Calculated properties

- clean TiN(100) surface, O atom (bonded to 2 H, and to Ti of the surface) of intact adsorbed H2O, coverage 0.86 per nm²: RPBE ΔSCF on r2SCAN+rVV10 geometries (remark: not checked against measurements) core-level O 1s binding-energy shift (relative to O bonded to 2 H in gaseous H2O, after adding the adsorbate-free surface's work function) -3.19 eV
- a-In–Ga–Zn–O with cation ratio In:Ga:Zn = 1:3:6, O atom (neighbours Ga at 1.87 Å (which has 4 O), Zn at 1.90 Å (4 O), Zn at 1.95 Å (4 O), Zn at 2.21 Å (4 O)), defect-free, quenched sample 3: LAK ΔSCF on r2SCAN geometries (remark: not checked against measurements; a learned potential made the glass) core-level O 1s binding-energy shift (relative to its element's mean in the defect-free film) 0.15 eV
- bilayer of a-Al2O3 on top of a-SiO2, O atom (bonded to 1 H at 0.97 Å and 2 Al at 1.86 Å; bonded to the added H; 3.1 Å into the amorphous Al2O3 from the interface) at interstitial H (charge +1; 4.0 Å into the amorphous Al2O3 from the interface) in a stack: HSE06 ΔSCF (remark: atoms' shifts narrowly missed their lab check; one small model of the interface) core-level O 1s binding-energy shift (relative to the same atom without the defect) 3.80 eV
- amorphous InGaZnO4, O atom (neighbours Ga at 1.88 Å (which has 4 O), Zn at 1.94 Å (4 O), In at 2.09 Å (4 O), Zn at 2.44 Å (5 O); 3.27 Å from the defect) at interstitial H (charge -1; as H on metal; nearest metals In at 1.8 Å, In at 2.0 Å, Ga at 2.7 Å, Zn at 2.7 Å and Zn at 3.0 Å): HSE06 ΔSCF on r2SCAN geometries (remark: not checked against measurements; a learned potential made the glass; usually not the lowest form at this charge; includes a lasting rearrangement of the glass; without the cell's charged background, about 0.2 eV higher per unit of positive charge) core-level O 1s binding-energy shift (relative to its element's mean in the defect-free film) 0.21 eV
- In-Zn-O in the amorphous phase (In:Zn at. ratio 2:1), O atom (neighbours Zn at 2.01 Å (which has 4 O), In at 2.11 Å (5 O), In at 2.11 Å (6 O); 2.48 Å from the defect) at an O vacancy holding one H (charge -1; as H on metal; the missing O was bonded to 3 In and 1 Zn; nearest metals Zn at 1.8 Å, In at 1.8 Å, In at 2.2 Å, Zn at 2.9 Å and In at 3.2 Å): LAK ΔSCF on r2SCAN geometries (remark: not checked against measurements; a learned potential made the glass; it may ionize in a larger cell; metals trap two of the electrons, and in HSE06 such forms are almost never as stable as charge +1; without the cell's charged background, about 0.2 eV higher per unit of positive charge) core-level O 1s binding-energy shift (relative to its element's mean in the defect-free film) -0.82 eV
- amorphous Al2O3 on amorphous InGa3Zn2O8, O atom (bonded to 1 Al at 1.81 Å, 1 Ga at 1.89 Å and 1 Zn at 1.95 Å; 3.0 Å from the defect's centre; 0.2 Å into the amorphous InGa3Zn2O8 from the interface) at interstitial H (charge +1; 0.7 Å into the amorphous InGa3Zn2O8 from the interface) in a stack: HSE06 ΔSCF (remark: atoms' shifts narrowly missed their lab check; one small model of the interface; includes a wider rearrangement of the stack) core-level O 1s binding-energy shift (relative to the mean line inside the amorphous InGa3Zn2O8 without the defect) 1.01 eV
- In-Zn-O in the amorphous phase (In:Zn at. ratio 5:1), O atom (of those within 4 Å) whose 1s level changes most at an O vacancy (charge 0): r2SCAN ΔSCF (remark: not checked against measurements; a learned potential made the glass; most sites may ionize in a larger cell; some sites aren't minima in HSE06; some sites include a lasting rearrangement of the glass) core-level O 1s binding-energy shift (relative to its element's mean in the defect-free film, mean over 6 sites) -0.11 eV, core-level O 1s binding-energy shift (relative to its element's mean in the defect-free film, lowest of 6 sites) -0.92 eV, core-level O 1s binding-energy shift (relative to its element's mean in the defect-free film, highest of 6 sites) 0.51 eV, scatter (1σ) of the core-level O 1s binding-energy shift (over 6 sites) 0.49 eV
- In-Ga-O in the amorphous phase (In:Ga at. ratio 3:1), O atom (neighbours Ga at 1.98 Å (which has 4 O), In at 2.13 Å (5 O), In at 2.24 Å (6 O), In at 2.25 Å (6 O); 2.62 Å from the defect) at an O vacancy holding two H (charge 0; as two H on metals; the missing O was bonded to 2 In and 2 Ga; nearest metals Ga at 2.1 Å, In at 2.1 Å, Ga at 2.2 Å, In at 2.5 Å and Ga at 3.3 Å): r2SCAN ΔSCF (remark: not checked against measurements; a learned potential made the glass) core-level O 1s binding-energy shift (relative to its element's mean in the defect-free film) 0.23 eV
- pristine (010) facet of Pnma NiSi (smallest lattice constant b), O atom (bonded to N, and to Si of the surface) of intact adsorbed Co(CO)3(NO), coverage 0.89 per nm²: PBEsol ΔSCF on r2SCAN+rVV10 geometries (remark: not checked against measurements; the thin slab distorts; the surface is metastable, as it has a lower form; partly dissociated, with a bond stretched by over 18%; a bond of the surface opens) core-level O 1s binding-energy shift (relative to O bonded to N in gaseous Co(CO)3(NO), after adding the adsorbate-free surface's work function) -4.42 eV
- Ru(0001) surface with a monolayer of hydrogen adsorbed at fcc hollow sites, O atom (in H2O2; bonded to H and O; donating an H bond to O) of reacted O3 (split into H2O2 (with H2 from the slab, on Ru) and O (on Ru)), coverage 0.99 per nm²: PBEsol ΔSCF on r2SCAN+rVV10 geometries (remark: not checked against measurements; other products may be lower) core-level O 1s binding-energy shift (relative to O bonded to 2 O in gaseous O3, after adding the adsorbate-free surface's work function) -10.52 eV
- SiO2 on the polar faces of 4H-SiC (model 3), O atom (bonded to 2 Si at 1.60 to 1.67 Å with an angle of 148°; 3.4 Å from the defect's centre; 1.6 Å into the amorphous SiO2 from the interface at the C face (000-1) of 4H-SiC) at interstitial C (charge -1; spin moment 1 μB; 0.4 Å into the amorphous SiO2 from the interface at the C face (000-1) of 4H-SiC) in a stack: PBEsol ΔSCF on HSE06 geometries (remark: atoms' shifts narrowly missed their lab check; one small model of the interface; the mean of any spin-split line; a lower structure may be missing) core-level O 1s binding-energy shift (relative to the mean line inside the amorphous SiO2 without the defect) -1.81 eV
- non-crystalline In2O3, O atom (of a hydroxyl; neighbours In at 2.23 Å (which has 6 O), In at 2.28 Å (6 O), In at 2.38 Å (6 O), In at 2.58 Å (6 O); H at 0.970 Å; 0.97 Å from the defect) at interstitial H (charge +1; as a hydroxyl; nearest metals In at 2.5 Å, In at 2.5 Å, In at 2.6 Å, In at 2.7 Å and In at 2.8 Å): HSE06 ΔSCF on r2SCAN geometries (remark: a learned potential made the glass; without the cell's charged background, about 0.2 eV higher per unit of positive charge) core-level O 1s binding-energy shift (relative to its element's mean in the defect-free film) 1.53 eV
- Mo(110), with half a layer of O in threefold hollows (2×1), O atom (bonded to H and C, and to 2 Mo of the surface) of intact adsorbed hexafluoroacetylacetone (enol), coverage 0.89 per nm²: r2SCAN ΔSCF on r2SCAN+rVV10 geometries (remark: not checked against measurements; at best metastable, as a reacted form is lower) core-level O 1s binding-energy shift (relative to O bonded to H and C in gaseous Hhfac, after adding the adsorbate-free surface's work function) -1.60 eV, initial-state part of the O 1s shift (relative to O bonded to H and C in gaseous Hhfac, after adding the adsorbate-free surface's work function) 1.12 eV, final-state (screening) part of the O 1s shift (relative to O bonded to H and C in gaseous Hhfac, after adding the adsorbate-free surface's work function) -2.72 eV
- amorphous In-Ga-Zn oxide (In:Ga:Zn = 3:2:1), O atom (neighbours Ga at 1.82 Å (which has 4 O), Ga at 1.93 Å (4 O), In at 2.08 Å (5 O); 2.7 Å from the defect) at an O vacancy (charge +2; the missing O was bonded to 2 In and 1 Ga; nearest metals In at 2.0 Å, In at 2.4 Å, Ga at 2.6 Å, Ga at 3.0 Å and Ga at 3.4 Å): LAK ΔSCF on r2SCAN geometries (remark: not checked against measurements; a learned potential made the glass; without the cell's charged background, about 0.2 eV higher per unit of positive charge) core-level O 1s binding-energy shift (relative to its element's mean in the defect-free film) 0.81 eV
- In-Zn-O in the amorphous phase (In:Zn at. ratio 1:3), O atom (neighbours Zn at 2.02 Å (which has 4 O), Zn at 2.03 Å (4 O), Zn at 2.08 Å (4 O), In at 2.17 Å (6 O)), defect-free, quenched sample 4: HSE06 ΔSCF on r2SCAN geometries (remark: not checked against measurements; a learned potential made the glass) core-level O 1s binding-energy shift (relative to its element's mean in the defect-free film) 0.26 eV
- amorphous HfO2 between TiN(001) electrodes with 5.2 more O per nm², O atom (bonded to 3 Hf at 2.08 to 2.21 Å; 2.0 Å from the defect's centre; 5.0 Å into the amorphous HfO2 from the electrode's outer plane) at an O vacancy (4.2 Å into the amorphous HfO2 from the electrode's outer plane) in a stack: PBEsol ΔSCF on r2SCAN geometries (remark: atoms' shifts narrowly missed their lab check; one small model of the interface; the stack has a lower, rebuilt form; includes a wider rearrangement of the stack; the shift's zero is unsure by a few tenths of an eV) core-level O 1s binding-energy shift (relative to the mean line 3 to 5.5 Å from the metal in the amorphous HfO2 without the defect) 0.08 eV, initial-state part of the O 1s shift (relative to the mean line 3 to 5.5 Å from the metal in the amorphous HfO2 without the defect) 0.07 eV, final-state (screening) part of the O 1s shift (relative to the mean line 3 to 5.5 Å from the metal in the amorphous HfO2 without the defect) 0.01 eV
- metal-insulator-metal stack (amorphous Ta2O5, TiN(001) electrodes, O excess of 5.2 atoms/nm²), O atom (bonded to 3 Ta at 1.98 to 2.18 Å; 4.8 Å into the amorphous Ta2O5 from the electrode's outer plane) in a stack: LAK ΔSCF on r2SCAN geometries (remark: atoms' shifts narrowly missed their lab check; one small model of the interface; the shift's zero is unsure by a few tenths of an eV) core-level O 1s binding-energy shift (relative to the mean line 3 to 5.5 Å from the metal in the amorphous Ta2O5) 0.17 eV
- a-In–Ga–Zn–O with cation ratio In:Ga:Zn = 2:2:1, O atom (neighbours Ga at 1.78 Å (which has 4 O), In at 2.06 Å (5 O); 2.62 Å from the defect) at interstitial H (charge -1; as H on metal; nearest metals In at 1.8 Å, In at 1.9 Å, Ga at 2.7 Å, Ga at 3.2 Å and In at 3.4 Å): LAK ΔSCF on r2SCAN geometries (remark: not checked against measurements; a learned potential made the glass; usually not the lowest form at this charge; without the cell's charged background, about 0.2 eV higher per unit of positive charge) core-level O 1s binding-energy shift (relative to its element's mean in the defect-free film) -0.80 eV
- (001)-oriented monoclinic HfO2 on amorphous SiO2, O atom (bonded to 4 Hf at 2.11 to 2.52 Å; 2.5 Å from the defect's centre; 2.6 Å into the monoclinic HfO2 from the interface) at an O vacancy (charge 0; 1.5 Å into the monoclinic HfO2 from the interface) in a stack: r2SCAN ΔSCF on HSE06 geometries (remark: atoms' shifts narrowly missed their lab check; one small model of the interface) core-level O 1s binding-energy shift (relative to the mean line inside the monoclinic HfO2 without the defect) 0.29 eV
- dehydrated amorphous SiO2 surface exposing strained silicon atoms and bearing 1.4 free OH groups per square nanometer, O atom (bonded to C and Hf, and to Si of the surface) of intact adsorbed Hf(MeCp)2Me(OMe), coverage 0.69 per nm²: PBEsol ΔSCF on r2SCAN+rVV10 geometries (remark: not checked against measurements; one small patch, and a learned potential made the glass; the surface is metastable, as it has a lower form) core-level O 1s binding-energy shift (relative to O bonded to C and Hf in gaseous Hf(MeCp)2Me(OMe)) 1.83 eV
- a-In–Ga–Zn–O with cation ratio In:Ga:Zn = 1:3:2, O atom (of a hydroxyl; neighbours Ga at 2.05 Å (which has 5 O), In at 2.28 Å (5 O), In at 2.34 Å (6 O); H at 0.991 Å; 0.99 Å from the defect) at interstitial H (charge +1; as a hydroxyl; nearest metals Ga at 2.4 Å, Zn at 2.6 Å, In at 2.6 Å, Ga at 2.7 Å and Zn at 2.9 Å): r2SCAN ΔSCF (remark: a learned potential made the glass; without the cell's charged background, about 0.2 eV higher per unit of positive charge) core-level O 1s binding-energy shift (relative to its element's mean in the defect-free film) 1.34 eV
- HfO2/Ga-terminated GaAs(001), O atom (bonded to 2 Hf at 1.90 to 1.98 Å with an angle of 146°; 2.2 Å into the amorphous HfO2 from the interface) in a stack: HSE06 ΔSCF (remark: atoms' shifts narrowly missed their lab check; one small model of the interface) core-level O 1s binding-energy shift (relative to the mean line inside the amorphous HfO2) -0.43 eV
- bilayer of a-Al2O3 on top of a-In3GaZn2O8, O atom (bonded to 1 H at 1.00 Å, 1 Zn at 2.11 Å and 2 In at 2.17 to 2.21 Å; bonded to the added H; 7.3 Å into the amorphous In3GaZn2O8 from the interface) at an O vacancy with added 2 H (charge +2; 6.0 Å into the amorphous In3GaZn2O8 from the interface) in a stack: PBEsol ΔSCF on HSE06 geometries (remark: atoms' shifts narrowly missed their lab check; one small model of the interface; includes a wider rearrangement of the stack; the passivant doesn't stay bonded at the defect) core-level O 1s binding-energy shift (relative to the same atom without the defect) 2.54 eV, initial-state part of the O 1s shift (relative to the same atom without the defect) 2.22 eV, final-state (screening) part of the O 1s shift (relative to the same atom without the defect) 0.32 eV
- bilayer of a-SiO2 on top of a-InGaZnO4, O atom (bonded to 2 Ga at 1.84 Å and 1 In at 2.34 Å; 1.7 Å from the defect's centre; 3.9 Å into the amorphous InGaZnO4 from the interface) at a Ga vacancy with added H (charge -2; 2.9 Å into the amorphous InGaZnO4 from the interface) in a stack: HSE06 ΔSCF (remark: atoms' shifts narrowly missed their lab check; one small model of the interface; includes a wider rearrangement of the stack) core-level O 1s binding-energy shift (relative to the mean line inside the amorphous InGaZnO4 without the defect) -0.40 eV